We ran r²SCAN on Cs1 Ni1 Te1 (Pnma) and found that its volume is 34 Å³/atom.

When In1 K5 Se4 (Pbca) is calculated with r²SCAN+rVV10, the volume is 35 Å³/atom.

When PH2F3 (Imm2) is calculated with r²SCAN+rVV10, the volume is 11 Å³/atom.

We ran r²SCAN on ZnMn4N5 (I4/m) and found that its volume is 9 Å³/atom.